Computed values

[DFT-HSE06] Mn-Co-Ni compound Mn₂Co₂Ni₃ in Cmmm (remark: not the ground state): density of states N(E) averaged over approximately EF ± 0.2 eV = 0.378 states/eV per atom, spin polarisation near the Fermi level = -42.36 %, maximum site-projected spin moment = 3.930 μB
[WC] Y-Au-Mg compound Y₂AuMg in Fm3̄m, -2% biaxial strain in the (111) plane: density of states N(E) averaged over approximately EF ± 0.2 eV = 0.847 states/eV per atom, mean Fermi speed = 3.364 10⁵ m/s
[PBEsol+SOC] Fe-Pt compound Fe₂Pt₇ in P3̄1m: density of states N(E) averaged over approximately EF ± 0.2 eV = 0.960 states/eV per atom, maximum site-projected spin moment = 3.050 μB, magnitude of the largest atomic orbital magnetic moment = 0.098 μB
[DFT-HSE06] Sc6MnAs2 in P-62m: density of states N(E) averaged over approximately EF ± 0.2 eV = 0.382 states/eV per atom
[DFT-PBEsol] Ru-Mo compound RuMo₃ in P2₁/m, at 6 GPa: density of states N(E) averaged over approximately EF ± 0.2 eV = 0.919 states/eV per atom
[DFT-PBEsol] WC-type ruthenium monoboride: density of states N(E) averaged over approximately EF ± 0.2 eV = 0.271 states/eV per atom, mean Fermi speed = 6.691 10⁵ m/s
[PBEsol+SOC] La-Fe-Ga compound LaFeGa₅ in P4/mmm, on the lattice of UFeGa5: density of states N(E) averaged over approximately EF ± 0.2 eV = 0.469 states/eV per atom
[DFT-PBEsol] Si₂CGe in Pmc2₁: density of states N(E) averaged over approximately EF ± 0.2 eV = 0.091 states/eV per atom
[r²SCAN+rVV10] Ni₃IrGe₂Si₂ in Pm, +2.4% uniaxial strain along [001]: density of states N(E) averaged over approximately EF ± 0.2 eV = 0.275 states/eV per atom
[DFT-r2SCAN] CrNi4 in I4/m: density of states N(E) averaged over approximately EF ± 0.2 eV = 1.177 states/eV per atom
[DFT (LDA)] indium selenide In₃Se₂ in R3̄m: density of states N(E) averaged over approximately EF ± 0.2 eV = 0.303 states/eV per atom
[WC] Ni-Ir-Cu compound Ni₄IrCu₂ in C2/m: density of states N(E) averaged over approximately EF ± 0.2 eV = 1.418 states/eV per atom